{"formula": "Ag2ReI6", "sg": "No. 148", "xc": "r²SCAN+rVV10", "magnetic moment per atom [μ_B/atom]": 0.00}
{"formula": "BaHfF6", "sg": "No. 18", "xc": "DFT-HSE06", "theoretical Eg [eV]": 6.96}
{"formula": "Re2CoOs4Ir", "sg": "No. 38", "xc": "DFT-r2SCAN", "G-modulus [GPa]": 237.7, "modulus of elasticity [GPa]": 596}
{"formula": "CsSn2I5", "sg": "Cmmm", "xc": "r²SCAN+rVV10", "remark": "without LO-TO splitting", "highest optical phonon frequency at Γ [cm⁻¹]": 111}